| compound | space group | method | result |
|---|---|---|---|
| BaCo(CO3)2 | P-1 | r²SCAN+U shifted to the HSE06 gap | refractive index n for 589 nm light polarised normal to (001) 1.60; index of refraction at 589 nm along a principal axis tilted 50° from a 1.78; index of refraction at 20° to the b-axis for a wavelength of 589 nm 1.79 |
| BaDy2MnO5 | Pnma, no. 62 | r²SCAN+U shifted to the HSE06 gap | a-axis refractive index at 589 nm 2.06; index of refraction for b-polarized light (589 nm) 2.04; refractive index at 589 nm for light polarized along c 2.07 |
| Rb2Au2SeS | Amm2 | r²SCAN+rVV10 shifted to the HSE06 gap | a-axis refractive index at 589 nm 2.50; index of refraction for b-polarized light (589 nm) 2.04; refractive index at 589 nm for light polarized along c 2.36 |
| CsSr2NpO5 | Immm, no. 71 | r²SCAN shifted to the HSE06 gap | a-axis refractive index at 589 nm 1.86; index of refraction for b-polarized light (589 nm) 1.88; refractive index at 589 nm for light polarized along c 1.95 |
| Li3PaI2Cl6 | C2/m, no. 12 | r²SCAN+rVV10 shifted to the HSE06 gap | index of refraction at 589 nm for light polarized 12° from the c-axis 2.05; index of refraction for b-polarized light (589 nm) 2.16; index of refraction at 589 nm along a principal axis tilted 11° from a 2.18 |
| FeRhF6 | P-31c, no. 163 | r²SCAN+U shifted to the HSE06 gap | ordinary refractive index at 589 nm 1.83; refractive index at 589 nm for light polarized along c 1.89 |
| C2P4O4S4F4 | P2/c, no. 13 | r²SCAN+rVV10 shifted to the HSE06 gap | n(589 nm) for E ⊥ bc 1.76; refractive index at 589 nm for light polarized along c 1.87; index of refraction for b-polarized light (589 nm) 1.89 |
| W2MoTe4Se2 | P3m1 | r²SCAN+rVV10 shifted to the HSE06 gap | ordinary refractive index at 589 nm 4.81; refractive index at 589 nm for light polarized along c 3.60 |
| C6H6N2OS2 | P2_1, no. 4 | r²SCAN+rVV10 shifted to the HSE06 gap | index of refraction for b-polarized light (589 nm) 1.83; index of refraction at 589 nm for light polarized 49° from the c-axis 1.88; index of refraction at 589 nm along a principal axis tilted 22° from a 2.42 |
| Al3BN4 | Cm, no. 8 | r²SCAN shifted to the HSE06 gap | index of refraction at 589 nm for light polarized 28° from the c-axis 2.07; index of refraction for b-polarized light (589 nm) 2.09; index of refraction at 589 nm along a principal axis tilted 56° from a 2.10 |
| Ba2Gd2O5 | P4mm, no. 99 | r²SCAN shifted to the HSE06 gap | ordinary refractive index at 589 nm 1.97; refractive index at 589 nm for light polarized along c 2.00 |
| Cd2OTe | I-42d, no. 122 | r²SCAN shifted to the HSE06 gap | ordinary refractive index at 589 nm 2.98; refractive index at 589 nm for light polarized along c 2.69 |
| LiMn2O4 (lithium manganese oxide) | C2/m, no. 12 | r²SCAN+U shifted to the HSE06 gap | index of refraction at 589 nm along a principal axis tilted 52° from a 2.29; index of refraction at 589 nm for light polarized 19° from the c-axis 2.42; index of refraction for b-polarized light (589 nm) 2.48 |
| AgScPuS4 | Imma | r²SCAN shifted to the HSE06 gap | a-axis refractive index at 589 nm 2.96; index of refraction for b-polarized light (589 nm) 3.71; refractive index at 589 nm for light polarized along c 3.23 |
| TlAl3S5 | C2/m, no. 12 | r²SCAN shifted to the HSE06 gap | index of refraction at 589 nm for light polarized 11° from the c-axis 2.67; index of refraction for b-polarized light (589 nm) 2.68; index of refraction at 589 nm along a principal axis tilted 20° from a 2.72 |
| Mn23FeO32 | P-1, no. 2 | r²SCAN+U shifted to the HSE06 gap | index of refraction at 589 nm along a principal axis tilted 39° from a 2.06; index of refraction at 589 nm along a principal axis tilted 51° from a 2.39; index of refraction at 589 nm for light polarized 34° from the c-axis 2.43 |
| CuAuSe3S | P2_1/m, no. 11 | r²SCAN shifted to the HSE06 gap | index of refraction at 589 nm along a principal axis tilted 35° from a 3.43; index of refraction for b-polarized light (589 nm) 4.55; index of refraction at 589 nm for light polarized 30° from the c-axis 5.52 |
| SrGdCuTeSe2 | Cmcm, no. 63 | r²SCAN+rVV10 shifted to the HSE06 gap | a-axis refractive index at 589 nm 2.95; index of refraction for b-polarized light (589 nm) 2.83; refractive index at 589 nm for light polarized along c 3.02 |
| SrCaPdO3 | C2/m, no. 12 | r²SCAN shifted to the HSE06 gap | refractive index at 589 nm for light polarized along c 2.11; n(589 nm) for E ⊥ bc 2.31; index of refraction for b-polarized light (589 nm) 2.40 |
| CsK2GaBr4 | Cmcm | r²SCAN+rVV10 shifted to the HSE06 gap | a-axis refractive index at 589 nm 1.86; index of refraction for b-polarized light (589 nm) 1.84; refractive index at 589 nm for light polarized along c 1.81 |
| Ba4(HF2)(PF6)3F4 | P-1, no. 2 | r²SCAN shifted to the HSE06 gap | index of refraction at 589 nm for light polarized 37° from the c-axis 1.44; index of refraction at 589 nm along a principal axis tilted 46° from a 1.46; index of refraction at 36° to the b-axis for a wavelength of 589 nm 1.47 |
| NaBeH3 | P2_1/c, no. 14 | r²SCAN shifted to the HSE06 gap | index of refraction at 589 nm for light polarized 35° from the c-axis 1.62; index of refraction at 589 nm along a principal axis tilted 12° from a 1.64; index of refraction for b-polarized light (589 nm) 1.67 |
| CsZnMoF6 | Imma, no. 74 | r²SCAN+U shifted to the HSE06 gap | a-axis refractive index at 589 nm 1.57; index of refraction for b-polarized light (589 nm) 1.55; refractive index at 589 nm for light polarized along c 1.56 |
| C8H5KO4 | Pca2_1, no. 29 | r²SCAN+rVV10 shifted to the HSE06 gap | a-axis refractive index at 589 nm 1.79; index of refraction for b-polarized light (589 nm) 1.83; refractive index at 589 nm for light polarized along c 1.60 |
| Li3TaO4 | C2/m | r²SCAN shifted to the HSE06 gap | index of refraction at 589 nm along a principal axis tilted 23° from a 1.85; index of refraction for b-polarized light (589 nm) 2.00; index of refraction at 589 nm for light polarized 36° from the c-axis 2.07 |
| Nd2O2Se (neodymium oxyselenide) | P-3m1, no. 164 | r²SCAN shifted to the HSE06 gap | ordinary refractive index at 589 nm 2.32; refractive index at 589 nm for light polarized along c 2.36 |
| Li2Mg3PuO6 | C2/m, no. 12 | r²SCAN shifted to the HSE06 gap | index of refraction for b-polarized light (589 nm) 1.81; a-axis refractive index at 589 nm 1.82; refractive index n for 589 nm light polarised normal to (001) 1.89 |
| Bi2Hg3S2Cl8 | C2/m, no. 12 | r²SCAN+rVV10 shifted to the HSE06 gap | refractive index (589 nm, nearly ⊥ ab plane) 2.24; index of refraction for b-polarized light (589 nm) 2.33; index of refraction at 589 nm along a principal axis tilted 3° from a 2.34 |
| AgPdTi2F11 | C2/m, no. 12 | r²SCAN shifted to the HSE06 gap | index of refraction at 589 nm for light polarized 3° from the c-axis 1.68; index of refraction for b-polarized light (589 nm) 1.78; refractive index at 589 nm nearly parallel to a* 1.85 |
| Ag2Mn(BO3)2 | R-3, no. 148 | r²SCAN+U shifted to the HSE06 gap | ordinary refractive index at 589 nm 2.55; refractive index at 589 nm for light polarized along c 2.36 |
| CsK2PbCl5 | Immm, no. 71 | r²SCAN shifted to the HSE06 gap with spin–orbit coupling | a-axis refractive index at 589 nm 1.88; index of refraction for b-polarized light (589 nm) 1.74; refractive index at 589 nm for light polarized along c 1.77 |
| CrCl3·6H2O | R-3c, no. 167 | r²SCAN+U+rVV10 shifted to the HSE06 gap | ordinary refractive index at 589 nm 1.65; refractive index at 589 nm for light polarized along c 1.56 |